formula  space group  theory  result
Zn2P2Se6  R-3  HSEsol  net moment 0.00 μB per atom
V₂MnCoB₄  Pmm2  DFT-r2SCAN  bulk modulus 250 GPa
BaNi₃O₆  P3̄1m  DFT-r2SCAN  volume 12.8 Å³ per atom
CrB-type YCo  -  DFT-PBE  energy of formation -0.20 eV per atom